r²SCAN predicts that Ca₂N₂Cl [C2/c] has a V/N of 16.9 A^3/atom.